Calculated properties

At the r2SCAN level, Pb2HgSTe2 in P-3m1 shows a near-Fermi-level density of states (DOS, window half-width ≈ 0.2 eV) of 0.094 states/eV per atom.
In experiments on Zn (P63/mmc), the plasma energy is 10 eV. According to r2SCAN, Zn in C2/m has a near-Fermi-level density of states (DOS, window half-width ≈ 0.2 eV) of 0.173 states/eV per atom, an avg. Fermi velocity v_F of 13.79 10⁵ m/s, a ħω_p (directional average) of 8.664 eV, a direction-averaged ρλ of 10.22 10⁻¹⁶ Ω m² and an energy relative to hcp of 15.80 meV/atom.